compound  space group  case  functional  remark  result
orthorhombic NiPd₂Te₂  Ibam  geometry optimized at the r²SCAN level, axis convention c < a < b  PBEsol + Boltzmann transport with a constant relaxation time  the same calculation in r2SCAN missed its lab check on Hall coefficients for a constant mean free path; the mean Hall coefficient's sign depends on the scattering that is assumed  initial slope dρ_H/dB of the ordinary Hall resistivity for B ∥ a at 295 K (negative if electron-like) 6.81 ×10⁻¹⁰ m³/C; weak-field ordinary Hall coefficient at 295 K with the magnetic field along the b axis -1.87 ×10⁻¹⁰ m³/C; low-field ordinary Hall coefficient RH at 295 K for B ∥ c -0.214 ×10⁻¹⁰ m³/C; direction-averaged ordinary low-field Hall coefficient RH at 295 K (negative for electrons) 1.58 ×10⁻¹⁰ m³/C
gaseous SiH3(OH)  -  name: silanol  binary-encounter-Bethe (BEB) theory on Hartree-Fock orbitals with an ωB97M-V threshold  not checked against measurements  maximum total EI cross section 5.76 Å²; peak position of the electron-impact ionization cross section 76 eV
pristine Cu(111)  -  reaction Hf(OtBu)4 → Hf(OtBu)3* + OtBu* (Hf(OtBu)4 = tetrakis(tert-butoxo)hafnium), 1.48 nm² supercell  RPBE//r2SCAN+rVV10  not checked against measurements  reaction energy from the separated reactants to the adsorbed products, with the surface annealed 1.76 eV
OH-terminated α-Al₂O₃(0001) with 15.3 bridging OH nm⁻²  -  band of the O-H stretch of hydrogen-bonded OH bonded to two Al (2 modes per cell) at the reacting site before the step O-H* + HfI4 → O-HfI3* + HI, cell area 1.4 nm²  r2SCAN+rVV10  such values missed their lab check in r2SCAN+rVV10  harmonic vibrational frequency (intensity-weighted average) 3581 cm⁻¹; harmonic wavenumber with deuterium substituted for hydrogen 2606 cm⁻¹
breaking of the Sc-O bond in a cluster model of Sc₂O₃, Sc(OH)F(H₂O)-OSc(OH)₂(H₂O), on reaction with HCl in the aqueous phase  -  1 M pre-complexed etchant, +3 explicit H2O, new metal-ligand bond forms first  LC-ωPBE-D3(BJ)/SMD//B3LYP-D4  this method missed its lab check; the change with temperature is unreliable; the metal has fewer neighbors than in many solids, so may react far more easily than its film; the metal may hold too few waters; ωB97M-V's barriers on metals are below measured ones; forms with a further bridge, which can be much lower, were left out  log10 of the reaction rate per bond in 1/s from the Eyring equation at 80 °C with the preassociated etchant complex at 1 M 4.7
alpha-quartz SiO2  P3221  P on Si's site next to S on O's site, charge -1, atom: P with 3 O at 1.65 to 1.68 Å, part of the defect  DFT (r2SCAN)  -  ground-state partial charge on phosphorus from Bader analysis 2.21 e
Cu replacing Si at the coincidence-lattice interface between Si-terminated CoSi₂(111) and Ta-terminated TaN(0001) in the WC structure  -  area per solute 0.86 nm², supercell with 7:12 surface cells, rotation angle 10.9°, in-plane strains in TaN of -2.2% and -2.2%  RPBE  the same calculation in r2SCAN missed its lab check; an idealized interface, with no sites tried inside the TaN; the conductor would break within itself first  change in Griffith work of interfacial separation per solute atom (Rice-Wang, negative if embrittling), solute on the CoSi₂ fracture surface 0.49 eV
C14 Laves phase ZrRu₂  -  cell and coordinates from the r²SCAN meta-GGA  r2SCAN + Boltzmann transport with a constant relaxation time  this method missed its lab check on Hall coefficients for a constant mean free path; the mean Hall coefficient's sign depends on the scattering that is assumed  initial slope dρ_H/dB of the ordinary Hall resistivity for B ∥ a at 295 K (negative if electron-like) 0.295 ×10⁻¹⁰ m³/C; low-field ordinary Hall coefficient RH at 295 K for B ∥ c -2.28 ×10⁻¹⁰ m³/C; direction-averaged ordinary low-field Hall coefficient RH at 295 K (negative for electrons) -0.563 ×10⁻¹⁰ m³/C
single palladium adatom on one pseudomorphic layer of Pd on W(110)  -  -  RPBE  not checked against measurements; the added element's arrangement is assumed  activation energy for adatom hopping along the easiest direction 0.251 eV
Si0.5Ge0.5(100)-(2×1), with one F on each dimer atom  -  etch step (*Ge)2(*SiF)GeF → the surface without it + GeF2(g) (GeF2 leaving, with its neighbour's F), 1.22 nm² cell  HSE06-D3(BJ)//r2SCAN+rVV10  not checked against measurements; for the first to leave a perfect terrace; one random arrangement of the alloy  reaction energy to the adsorbed products, before desorption 3.79 eV
β-gallium sesquioxide  -  N interstitial (Nᵢ), charge +2, spin 1/2, about C1 symmetry, nucleus: Ga with 6 O at 1.91 to 2.17 Å, 3.28 Å from the atom with the most spin  hybrid DFT (HSE06)  -  ⁶⁹Ga quadrupolar coupling constant CQ 24.1 MHz; asymmetry parameter η 0.56; net unpaired spin inside the atomic Voronoi polyhedron 0.007 electrons; s contribution to the site's PAW-sphere spin magnetisation 0.002 electrons; net p-electron spin within the atom's projector augmented-wave sphere 0.003 electrons; d-orbital spin population in the atom's PAW sphere 0.002 electrons
amorphous InGaZnO4 of low density (5.53 g/cm³)  -  O atom (bonded to 1 In, 1 Ga and 1 Zn at 1.81 to 2.16 Å), defect-free, quenched sample 7  LAK on r2SCAN geometries  such values missed their lab check; a learned potential made the glass  NQCC C_Q for ¹⁷O 5.11 MHz
amorphous ternary oxide containing indium and gallium in a mole ratio of 1 to 5  -  O atom (bonded to 3 Ga; 1.87 Å from the defect) at an O vacancy holding one H (charge -1; as H on metal; the missing O was bonded to 3 Ga; nearest metals Ga at 1.6 Å, In at 1.8 Å, Ga at 2.1 Å, Ga at 3.1 Å and Ga at 3.4 Å)  DFT (r2SCAN)  such values missed their lab check; a learned potential made the glass; metals trap two of the electrons, and in HSE06 such forms are almost never as stable as charge +1  NQCC C_Q for ¹⁷O 5.60 MHz; electric field gradient asymmetry parameter 0.79
hydroxylated monoclinic HfO₂(1̄11) surface with 2.3 terminal and 2.3 bridging OH groups per nm²  -  reaction O-H* + SiMe3(NMe2) → O-SiMe3* + HNMe2 (SiMe3(NMe2) = (dimethylamino)trimethylsilane), supercell area 1.31 nm², p_gas = 10 Pa  transition-state theory on ωB97M-V//r2SCAN+rVV10  r2SCAN+rVV10 missed its lab check on sticking probabilities; the reference surface relaxed to a lower form  log10 of the rate constant of the reverse reaction in s⁻¹ at 250 °C -0.6; log10 of the reaction probability at 250 °C -4.1
amorphous indium gallium zinc oxide with an atomic ratio of In:Ga:Zn = 4:2:3  -  O atom (bonded to 3 In; 3.91 Å from the defect) at an O vacancy holding two H (charge +2; as one H on metal and a hydroxyl; the missing O was bonded to 3 In; nearest metals In at 2.0 Å, In at 2.2 Å, In at 2.2 Å, Ga at 3.0 Å and Zn at 3.1 Å)  DFT (r2SCAN)  such values missed their lab check; a learned potential made the glass  NQCC C_Q for ¹⁷O 6.27 MHz; electric field gradient asymmetry parameter 0.31
a-Si₃N₄ with 4.3 NH₂/nm² and 4.3 NH/nm²  -  reaction Mo(CO)6 → Mo(CO)5* + CO at a full inhibitor layer of HCOOH (bound by HCOOH + NH2* → CHO2* + NH3; 4.3 per nm²), less one molecule per cell,, 1.16 nm² supercell  optB88-vdW//r2SCAN+rVV10  not checked against measurements; its edge-sharing tetrahedra may be unusually reactive; one patch of a glass that a learned potential made; the slab has a lower form  apparent barrier (transition state vs. separated reactants) 0.53 eV; activation barrier from the adsorbed state 1.30 eV; shift of the transition-state energy by the inhibitor, inhibited less uninhibited surface, each at its best site 0.10 eV; adsorbed-product state energy with respect to the isolated reactants -0.16 eV; ΔE, separated reactants → separated products 0.16 eV
H atom transfer from adsorbed CHNH to the Si-terminated NiSi₂(111) surface, leaving CNH*  -  -  optB88-vdW//rev-vdW-DF2  not checked against measurements  reaction energy for separately adsorbed reactants and products 0.58 eV
gas-phase dissociative electron attachment e⁻ + Ta(NtBu)Cl → TaCl + NtBu⁻  -  -  PBE0-D3(BJ)//ωB97X-D3(BJ)  not checked against measurements; includes a large, rough spin-orbit shift; a ground state's spin is unsure  thermochemical threshold at 0 K 5.77 eV
the reaction MoO(acac)2(OH)* → MoO(acac)2* + OH* on Mo(321)  -  acac: acetylacetonate  harmonic transition-state theory on optB88-vdW//rev-vdW-DF2  the same calculation in rev-vdW-DF2 missed its lab check on barriers  log₁₀ of the forward rate constant kf (s⁻¹) at 200 °C 10.8; log₁₀ of the forward rate constant kf (s⁻¹) at 300 °C 11.1; log₁₀ of the forward rate constant kf (s⁻¹) at 400 °C 11.3; log10 of the reverse rate coefficient in s⁻¹ per surface site at 300 °C, for unit coverages of the reacting species 4.6
amorphous In-Ga oxide (In:Ga = 1:2)  -  O atom (bonded to 1 In and 2 Ga; 2.80 Å from the defect) at an O vacancy holding one H (charge +1; as H on metal; the missing O was bonded to 2 In and 2 Ga; nearest metals Ga at 1.8 Å, Ga at 2.2 Å, In at 2.3 Å, In at 2.7 Å and Ga at 3.5 Å)  LAK on r2SCAN geometries  such values missed their lab check; a learned potential made the glass; includes a lasting rearrangement of the glass  NQCC C_Q for ¹⁷O 4.85 MHz
cubic GaP (gallium monophosphide)  F4̄3m  P vacancy at the intrinsic stacking fault on (111), q = +1  r2SCAN (VASP)  not checked against measurements; a lower structure may be missing; uncertain by about 0.005 eV from the potential step across the fault  dopant segregation energy at the site closest to the fault plane, taken from the side of the polar fault with the lower dopant energy, negative values meaning segregation is favored -0.077 eV
Σ13 (431)[-111] symmetric tilt grain boundary in bcc Nb  -  -  PBEsol + Landauer transport  the same calculation in r2SCAN missed its lab check  RA product 0.537 fΩ m²; R̄ 50.4 %; areal Landauer conductance 0.9390 ×10¹⁵ S/m²
product complex of the gas-phase reaction Si(CH3)3(OCH3) + Si(OH)(OSiH3)3 → Si(CH3)3(OSi(OSiH3)3) + CH3OH  -  singlet; second reactant: a molecular model of a lone silanol; surface modeled: silica  PW6B95-D3(BJ)//ωB97X-D3(BJ)  not checked against measurements  relative enthalpy at 298 K (vs. separated reactants) -60.1 kJ mol⁻¹
gaseous TiMeCl  -  name: chloro(methyl)titanium  PBE0-D3(BJ)//ωB97X-D3(BJ)  the singlet is spin-contaminated, so the true gap is probably about twice this  singlet energy relative to the triplet (without ZPE) 0.39 eV